At the transition-state theory on r2SCAN+rVV10 (no better than guessing on published processes) level, the initial uptake of MoCl5 after the inhibitor butylphosphonic acid (100 Pa; a layer with a one-molecule gap in each cell wherever it stays) on bare Mo(110) as against amorphous Ta<sub>2</sub>O<sub>5</sub> with 4.7 × 10¹⁴ OH/cm² (precursor supplied at 10 Pa) (remark: this method missed its lab check on sticking probabilities; first steps on ideal surfaces, not a film's selectivity; one patch of a glass that a learned potential made; the slab has a lower form; this approach missed its lab check on selectivity; uptake on Ta2O5 is rough) shows a log10 of the Mo(110)/Ta<sub>2</sub>O<sub>5</sub> uptake rate ratio at 250 °C of 0.1.